Calculated properties

Within DFT-PBEsol, AuLi [Pmma] is found to have a volumetric mass density of 11.57 g/cc, a mean nearest-neighbour distance of 2.684 angstrom, an a-axis length of 4.556 angstrom, a cell length b of 2.781 angstrom, a unit-cell parameter c of 4.619 angstrom and an average distance from the Li site to its 12 nearest neighbors of 2.757 angstrom.
InGa₄Sb₅ [Imm2] was studied in PET-OMat-S (machine-learned potential), where its cell volume per atom equals 31.2 Å^3/atom.
ZnSnBi₂ [I4̄2d] was studied in DFT (LDA), where its DOS within ~0.2 eV of EF equals 0.107 states/eV per atom.
MnTe2 [P-3m1] was studied in rVV10, where its DOS within ~0.2 eV of EF equals 0.569 states/eV per atom, its ⟨vF⟩ equals 4.318 10⁵ m/s, its spin polarization near EF equals 24.94 %, its G_Hill equals 14.70 GPa, its Young's modulus (Voigt–Reuss–Hill average) equals 38.82 GPa and its C11 equals 68.98 GPa.
Within DFT-PBEsol, CaNa₂SiSTe₃ [Cm] (constrained to the CaAg₂SiSTe₃ lattice) (remark: without LO-TO splitting) is found to have a highest optical phonon frequency at Γ of 497 cm-1.
Within DFT (r2SCAN), Cu₃Sn [I4/mmm] is found to have an in-plane ρ0 × λ (⊥ c) of 9.177 10⁻¹⁶ Ω m² and a (ρλ)_c of 9.858 10⁻¹⁶ Ω m².
Within rVV10, SiSeH2 [Cm] is found to have a volumetric mass density of 2.274 g/cc, a mean nearest-neighbour distance of 1.627 angstrom, an a-axis length of 6.178 angstrom, a cell length b of 3.567 angstrom, a conventional unit cell angle β of 108.1 deg and an average distance from the Se site to its 3 nearest neighbors of 2.504 angstrom.
moissanite-6H (SiC) (-1% equibiaxial strain in (101̄0)) was studied in hybrid DFT (HSE06), where its calculated direct gap Eg,dir equals 4.122 eV. As measured, unstrained SiC (cubic, F-43m) has a smallest direct gap of 6.0 eV (300 K).
Within DFT (r2SCAN), MgFeF₆ [R3̄] (under biaxial strain of +2.4% in the (0001) plane, other dimensions fixed) is found to have a smallest first-neighbour distance of magnesium of 1.989 angstrom and a distance from Mg to its farthest first-shell neighbor of 1.989 angstrom.
Within PBEsol+D3, La₂AuSi [Pmmm] is found to have a formation energy of -0.69 eV/atom.
Within PET-OMat-S (machine-learned potential), MgGa2Se4 [P-42m] is found to have a C44 of 22.52 GPa, a polycrystalline Poisson's ratio ν (Hill average) of 0.272, a polycrystalline longitudinal elastic wave velocity vl of 3.866 km s⁻¹, a transverse sound velocity vt of the polycrystalline aggregate of 2.163 km s⁻¹ and a Debye temperature from elastic constants of 241.4 K.
Within PET-OMat-S (machine-learned potential), CdZn₃S₄ [P4̄3m] is found to have an orientation-averaged phonon thermal conductivity at room temperature of 14.08 W/m·K and a directionally averaged lattice thermal conductivity at room temperature without isotope scattering of 14.87 W/m·K.
Within DFT (r2SCAN), BaAg2InSn [I-4m2] is found to have a phonon resistivity ρph perpendicular to c at room temperature of 20.83 μΩ cm, an e-ph resistivity at room temperature (I ∥ c) of 49.79 μΩ cm, an electron-phonon mass enhancement parameter λ of 0.588 and an electron mean free path at room temperature of 5.811 nm.
Within DFT-PBEsol, Zn₄AsPN₆ [Cm] (-1% equibiaxial strain in (010)) is found to have a static dielectric constant ε0 of 10.9.
Ge5SnS5Te [P3m1] (-3.6% biaxial strain in the (0001) plane) was studied in rVV10, where its calculated bandgap equals 0.00 eV.
Within MACE-MPA-0 (machine-learned potential), Co₃Cu₂Ge [Cmmm] is found to have a formation energy of 0.05 eV/atom.